Simulation summary

HfS2 (hafnium(IV) sulfide) (space group P2_1/m), holes by r2SCAN with spin–orbit coupling => thermopower S with 1e+18 carriers/cm³ at 900 K 732 μV K⁻¹, thermopower S with 1e+19 carriers/cm³ at 900 K 535 μV K⁻¹, thermopower S with 1e+20 carriers/cm³ at 900 K 341 μV K⁻¹, thermopower S with 1e+21 carriers/cm³ at 900 K 170 μV K⁻¹
ZnFeP2O7 (space group P-1) by r2SCAN+U => total magnetic moment per atom 0.00 Bohr magnetons per atom